r2SCAN molecular dynamics run on rearranged form of amorphous HfO2 with F, then modified (added HF: 1.7 per nm²), recoil ejection of HfF5 from the surface, outward-normal kick to the whole HfF₅ group incl. shared ligands, 1 Hf-O and 4 F-Hf bonds to the surface, Hf 1.84 Å below the highest atom, 1.19 nm² cell, 0 K (remark: not checked against measurements; a learned potential made the glass) finished: estimated residual outward kinetic energy of HfF₄ after escape, for a recoil energy of 12.08 eV = 2.53 eV, estimated residual outward kinetic energy of HfF₄ after escape, for a recoil energy of 20.14 eV = 10.58 eV